Task: estimate the HLE16 result for monoclinic CuNbO3 [P21/c].
Answer: threshold energy for strong absorption (10 per micrometer) 1.532 eV, optical reflectivity at a wavelength of 589 nm 32.72 %, index of refraction at 589 nm 3.010, optical constant k at λ = 589 nm 1.348, index of refraction at 193 nm 1.290 and optical constant k at λ = 193 nm 1.165

Task: estimate the DFT (PBEsol) result for orthorhombic Mn4FePt3 [Pmmm].
Answer: DOS near E_F (about ±0.2 eV) 0.791 states/eV per atom, spin polarization near the Fermi level 48.63 % and maximum atom-resolved spin moment 3.604 μB

Q: What does SCAN give for CsKPH5 [Cm]?
A: The reciprocal of the direction-averaged inverse hole effective mass is 1.658 mₑ.

Task: estimate the PBEsol+DMFT result for orthorhombic ScTi2In3 [Cmmm].
Answer: largest long-lived d-shell local moment in the paramagnetic state 0.669 μB, maximum instantaneous local moment of a d shell 1.750 μB and mass enhancement m*/m 1.577